At the PBE level, YHfCoNi (Pmc21) (+1.6% uniaxial strain along [100]) shows a maximum first-shell Ni–neighbour separation r_max of 2.818 Å and an average transverse strain of -0.749 %.
At the PBE level, MnP-type NiGe (+0.8% biaxial strain in the (010) plane) shows a maximum first-shell Ni–neighbour separation r_max of 2.831 Å and an ε_⊥ (normal to the (010) plane) of -0.996 %.
According to PBE, Ni4ZnO5 (Immm) (+3% biaxial strain in the (001) plane) has a maximum first-shell Ni–neighbour separation r_max of 2.183 Å and an ε_⊥ (normal to the (001) plane) of -2.978 %.
At the PBEsol level, NiAu (C2/m) (-3% biaxial strain in the (100) plane) shows a maximum first-shell Ni–neighbour separation r_max of 2.695 Å and an ε_⊥ (normal to the (100) plane) of 3.274 %.
According to PBEsol, HfNiGeSi (Pmn21) (-1.2% biaxial strain in the (010) plane) has a maximum first-shell Ni–neighbour separation r_max of 2.481 Å and an ε_⊥ (normal to the (010) plane) of 1.194 %.
At the LDA level, Ni4Al2BiSb (Pm) (+1% uniaxial strain along [001]) shows a maximum first-shell Ni–neighbour separation r_max of 3.038 Å and an average transverse strain of -0.356 %.
At the PBEsol level, FeNiB2 (Amm2) (-1% uniaxial strain along [010]) shows a maximum first-shell Ni–neighbour separation r_max of 2.127 Å and an average transverse strain of 0.304 %.
According to PBEsol, Co3Pd4Ni3 (Cm) (-0.8% uniaxial strain along [100]) has a maximum first-shell Ni–neighbour separation r_max of 2.734 Å and an average transverse strain of 0.343 %.
According to PBEsol, Ni3AgAl4 (Cmmm) (-1.5% biaxial strain in the (001) plane) has a maximum first-shell Ni–neighbour separation r_max of 3.033 Å and an ε_⊥ (normal to the (001) plane) of 2.162 %.
At the PBE level, MnFePdNi5 (Amm2) (+3% biaxial strain in the (001) plane) shows a maximum first-shell Ni–neighbour separation r_max of 2.660 Å and an ε_⊥ (normal to the (001) plane) of -3.458 %.
At the PBEsol level, Co2Ni2As3P (Pmm2) (at 20 GPa) shows a maximum first-shell Ni–neighbour separation r_max of 2.445 Å and a change in cell volume of -8.735 %.
At the PBE level, Co2Ni3Si10 (C2/m) (-2% biaxial strain in the (001) plane) shows a maximum first-shell Ni–neighbour separation r_max of 2.354 Å and an ε_⊥ (normal to the (001) plane) of 1.895 %.
At the PBEsol level, Ni4SiGe3 (Pm) (at 6 GPa) shows a maximum first-shell Ni–neighbour separation r_max of 2.774 Å and a change in cell volume of -3.381 %.
According to PBE, IrNi7Ge2Si6 (Pm) (+3% biaxial strain in the (001) plane) has a maximum first-shell Ni–neighbour separation r_max of 2.938 Å and an ε_⊥ (normal to the (001) plane) of -3.012 %.
At the PBEsol level, rammelsbergite (NiAs2) shows a maximum first-shell Ni–neighbour separation r_max of 2.374 Å.
At the PBE level, Ni2InSb (Pmma) (+1% uniaxial strain along [001]) shows a maximum first-shell Ni–neighbour separation r_max of 2.651 Å and an average transverse strain of -0.321 %.
According to PBE, MnFePtNi (Pmmm) (+1.5% biaxial strain in the (001) plane) has a maximum first-shell Ni–neighbour separation r_max of 2.671 Å and an ε_⊥ (normal to the (001) plane) of -1.916 %.
According to PBEsol, NiAuSn8 (C222) (-0.75% uniaxial strain along [010]) has a maximum first-shell Ni–neighbour separation r_max of 2.698 Å and an average transverse strain of 0.183 %.
At the PBE level, Ni5S8 (C2/m) (+2% biaxial strain in the (001) plane) shows a maximum first-shell Ni–neighbour separation r_max of 2.702 Å and an ε_⊥ (normal to the (001) plane) of -1.267 %.
According to PBEsol, MnCoPdNi (Pmm2) (+1.5% biaxial strain in the (100) plane) has a maximum first-shell Ni–neighbour separation r_max of 2.724 Å and an ε_⊥ (normal to the (100) plane) of -0.879 %.
At the PBEsol level, FeCoPtNi (Pmmm) shows a maximum first-shell Ni–neighbour separation r_max of 2.578 Å.
At the PBE level, Co2Pt2PdNi (C2/m) (at 1.5 GPa) shows a maximum first-shell Ni–neighbour separation r_max of 2.707 Å and a change in cell volume of -0.720 %.
According to PBEsol, Fe3Co2Ni2 (Cm) (+1.5% biaxial strain in the (010) plane) has a maximum first-shell Ni–neighbour separation r_max of 2.817 Å and an ε_⊥ (normal to the (010) plane) of -1.099 %.
According to PBE, MnP-type NiSi (Pnma) (+2% uniaxial strain along [001]) has a maximum first-shell Ni–neighbour separation r_max of 2.738 Å and an average transverse strain of -0.668 %.
According to PBE, Ni5AgIn6 (Pmmm) has a maximum first-shell Ni–neighbour separation r_max of 2.825 Å.
According to PBEsol, Pd3Ni3GeSi2 (Pm) (+1.5% uniaxial strain along [100]) has a maximum first-shell Ni–neighbour separation r_max of 2.835 Å and an average transverse strain of -0.635 %.
According to PBE, PtNi5 (Cmmm) (-2% uniaxial strain along [001]) has a maximum first-shell Ni–neighbour separation r_max of 2.607 Å and an average transverse strain of 0.777 %.
At the PBE level, Ni2GaAs (Pmn21) (-1% uniaxial strain along [010]) shows a maximum first-shell Ni–neighbour separation r_max of 2.904 Å and an average transverse strain of 0.409 %.
According to PBE, Fe7Ni (C2/m) (+1.6% uniaxial strain along [100]) has a maximum first-shell Ni–neighbour separation r_max of 2.513 Å and an average transverse strain of -0.402 %.
At the PBEsol level, IrNi5Cu2Al8 (Cmmm) (-2.4% uniaxial strain along [100]) shows a maximum first-shell Ni–neighbour separation r_max of 2.523 Å and an average transverse strain of 0.987 %.
According to LDA, PtNi6CuAl8 (Pmmm) (-1.5% uniaxial strain along [001]) has a maximum first-shell Ni–neighbour separation r_max of 2.474 Å and an average transverse strain of 0.639 %.
At the r2SCAN level, CoNi3Si8 (Pmmm) (+0.75% biaxial strain in the (001) plane) shows a maximum first-shell Ni–neighbour separation r_max of 2.338 Å and an ε_⊥ (normal to the (001) plane) of -0.497 %.